Simulation summary

Q: What does HSE06 on r²SCAN geometries give for a Zn atom (bonded to 5 O at 1.95 to 2.28 Å) in InGaZnO4 quenched into the amorphous state at 3 K ps⁻¹ (no defects, quench #8) (remark: such values missed their lab check; a learned potential made the glass; the sign means little, as η is near 1)?
A: The quadrupole coupling C_Q of ⁶⁷Zn is -14.6 MHz.